Simulation summary

Compound & Space group & Method & Shear modulus [GPa] & Young's modulus of elasticity [GPa] & experimental value \\
\hline
LiSrBS3 & Pnma & r2SCAN+rVV10 & 23 & 58 & - \\
Be$_8$Cd$_{15}$O$_{24}$Ta & P1 & DFT-r2SCAN & 36 & 97 & - \\
monoclinic zinc tungstate & - & r2SCAN+rVV10 & 60 & 161 & - \\
NaNbO2 & P63/mmc & DFT-r2SCAN & 112 & 273 & - \\
BaInZn & Pnma & DFT-r2SCAN & 16 & 41 & - \\
La$_3$RuTl & P6$_3$/m & DFT-r2SCAN & 20 & 51 & - \\
Cu$_{13}$Ge$_2$ & C2/m & DFT-r2SCAN & 47 & 128 & - \\
bismuth oxyselenide (Bi$_2$O$_2$Se) & I4/mmm & r2SCAN+D4 & 31 & 83 & Young's modulus 59.9 GPa \\